With HISS, we obtain for monoclinic Zr6N5O in C2/m, monoclinic a mean atomic volume of 11.8 A^3/atom. Calculations on Ta2Ti3WMo10 in Pmmm with rev-vdW-DF2 yield an average DOS within approximately ±0.4 eV of the Fermi level of 0.832 states/eV per atom. Calculations on a neutral Si-on-Fe antisite in tetragonal MnFeSi2 in P4/mmm, tetragonal (32-atom supercell, elemental reference states) with HSE06 (remark: doubtful: it includes the strain energy of another functional's geometry) yield an energy of formation of 0.48 eV. With r2SCAN+rVV10, we obtain for Al substituting for Pt in cubic BaSrPt in F-43m, cubic (substitution level 1/8) (remark: doubtful: the moment doesn't fit the electron count, so bands are partly filled on this k-mesh) a net spin magnetic moment per cell of 1.75 μB and a maximum spin magnetic moment on a single atom of 0.324 μB. With rMS-RPBEl, we obtain for Pb substituting for Bi in a sheet of SiBiTe3 (1 in 6) a WF of 5.16 eV. With r2SCAN, we obtain for tetragonal FeWO4Cl in P4/nmm, tetragonal (remark: not the ground state) a mh* (harmonic average over directions) of 3.013 m_e and a maximum spin magnetic moment on a single atom of 4.081 μB. With HSE12s, we obtain for the tetragonal Ru2NiCuAl4 (100) surface in I4mm, tetragonal (slab thickness = 6.0 Å) a WF of 4.72 eV. Calculations on Si substituting for B (site 2 of 2) in hexagonal AlB2P3 in P6_3mc, hexagonal (substitution level 1/16) with LDA (remark: doubtful: it includes the strain energy of another functional's geometry) yield an energy of substitution of 1.11 eV. Calculations on vanadium substituting for Hg (site 5 of 7) in triclinic Hg7Se2Te5 in P1, triclinic (substitution level 1/14) with PBEsol yield an energy of substitution of 0.52 eV. Calculations on the orthorhombic ZrTi2GeO8 (100) surface in Cmm2, orthorhombic (slab thickness = 9.7 Å) with MACE-MPA-0+D3(BJ) (machine-learned potential) yield a surface energy of 1.01 J/m2. Calculations on Nb substituting for Si (site 2 of 3) in 6H-SiC in P63mc (1 in 24) with HSE06 (remark: doubtful: a hybrid seldom loses a moment, so this one has probably kept a false state from its start) yield a computed widest gap in the density of states around EF of 2.516 eV, a computed HOMO-LUMO energy gap ΔEHL of 0.000 eV, a net spin magnetic moment per cell of 0.000 μB and a maximum spin magnetic moment on a single atom of 0.000 μB. In experiments on undoped SiC (6H, P63mc), the band gap is 3.03 eV. With r2SCAN, we obtain for Ge substituting for In (site 1 of 3) in tetragonal In6AlSb7 in I-4m2, tetragonal (substitution level 1/12) an energy of substitution of 1.29 eV. With r2SCAN, we obtain for the cubic TaNbMoMn (110) surface in F-43m, cubic (slab thickness = 4.4 Å) a mean nearest-neighbour distance of 2.485 Å, a height difference between the highest and lowest nuclei in the film of 2.249 Å and a min. internuclear distance of 2.430 Å. Calculations on the orthorhombic Co3Pt3Ni2 (100) surface in Immm, orthorhombic (slab thickness = 9.1 Å) with r2SCAN yield a net spin moment of 1.09 μ_B/atom. Calculations on cubic UAuCu4 in F-43m, cubic with PBEsol+SOC (remark: not the ground state; doubtful: the run may have ended in a false, metastable or unconverged electronic or spin state) yield an average DOS within approximately ±0.4 eV of the Fermi level of 1.282 states/eV per atom and a maximum spin magnetic moment on a single atom of 0.034 μB. With HISS, we obtain for the (010) surface of Ta2Co3Cu3 in Cm (5.4 Å film) a WF of 4.33 eV.